{"formula": "ordered Sn0.375Ge0.625Se", "sg": "Cm", "case": "ordered, space group Cm, 25% unlike pairs", "xc": "HSE06", "remark": "doubtful: it includes the strain energy of another functional's geometry", "energy relative to the Cm ordering with 75% unlike pairs [meV/atom]": 2.836}